Simulation summary

According to CCSD(T)//ωB97X-D3(BJ), the gas-phase ion-pair formation e⁻ + PCl2(OiPr) → PCl2⁻ + OiPr⁺ (rearranged) + e⁻ (remark: not checked against measurements) has a 0 K thermochemical limit for the reaction of 7.94 eV.